First-principles data

Compound & Space group & System & Method & Remark & Result \\
\hline
Ti2N2O & Cmc21 & - & PBE & doubtful & m$_{h}$* (harmonic average over directions) 2.056 mₑ \\
orthorhombic SiSe$_{2}$ & - & +1.5% equibiaxial strain in (001), other strain components zero & PBEsol+D3 & doubtful: it relaxed to a cell whose proportions differ from the given one's by over 8% & m$_{h}$* (harmonic average over directions) 1.099 mₑ; strain energy 1.447 meV atom⁻¹; average in-plane stress (tensile positive) 0.570 GPa \\